Calculated properties

Li<sub>2</sub>AgP (#194)
functional: DFT-r2SCAN
density of states N(E) averaged over approximately E<sub>F</sub> ± 0.2 eV: 0.056 states/eV per atom

ZrTiGe<sub>2</sub> (#166)
functional: DFT-PBE
density of states N(E) averaged over approximately E<sub>F</sub> ± 0.2 eV: 0.272 states/eV per atom
mean Fermi velocity ⟨v<sub>F</sub>⟩: 3.694 10⁵ m/s

SnSeTe (#156)
functional: PBE+D3(BJ)
density of states N(E) averaged over approximately E<sub>F</sub> ± 0.2 eV: 0.514 states/eV per atom
mean Fermi velocity ⟨v<sub>F</sub>⟩: 7.253 10⁵ m/s

ThCu<sub>2</sub>Ge<sub>2</sub>, (100) slab, ≈8-Å-thick layer with the outermost Cu substituted by Au, indices in the ordered crystal's lattice basis
functional: r2SCAN+SOC
remark: doubtful
density of states N(E) averaged over approximately E<sub>F</sub> ± 0.2 eV: 0.466 states/eV per atom